compound	system	functional	remark	adsorbate-induced vacuum level shift relative to the adsorbate-free surface [eV]
bare (10-10) face of GaN	reacted SF6 (split into F3S (on N), F (on N) and 2 × F (on Ga)), θ = 1.01 nm⁻²	r2SCAN on r2SCAN+rVV10 geometries	other products may be lower	1.50
amorphous Si<sub>2</sub>N<sub>2</sub>O with surface densities of 1.7 NH<sub>2</sub>, 3.4 OH and 3.4 NH per nm²	intact adsorbed ZrCl4, θ = 0.85 nm⁻²	r2SCAN on r2SCAN+rVV10 geometries	one small patch, and a learned potential made the glass; the surface is metastable, as it has a lower form	1.15
(101) face of alpha-cristobalite SiO<sub>2</sub> carrying 4.9 hydroxyls per square nanometre as single silanols	adsorbed product of the step O-Mn(EtCp)* + H2O → O-Mn(OH)* + EtCpH (earlier: Mn(EtCp)2 binds at O-H and loses EtCp as EtCpH), θ = 0.61 nm⁻²	r2SCAN on r2SCAN+rVV10 geometries	the product may have lower forms	-0.35
bare Si<sub>0.5</sub>Ge<sub>0.5</sub>(100) slab with surface dimers buckled in a p(2 × 2) pattern	reacted WF6 (split into F5W (on Ge and Si) and F (on Si)), θ = 0.82 nm⁻²	r2SCAN on r2SCAN+rVV10 geometries	one random arrangement of the alloy; other products may be lower	0.55